Computed values

When Mg<sub>2</sub>TeS (space group No. 8) is calculated with LDA (remark: doubtful: it includes the strain energy of another functional's geometry), the energy relative to the composition-weighted average of MgTe and MgS in their R-3m forms is 52.21 meV/atom.